First-principles data

crystal  space group  case  theory  electron effective mass [m0]
InGaAl2P4  R3m  +1.5% uniaxial strain along [0001], other dimensions held  LDA  0.32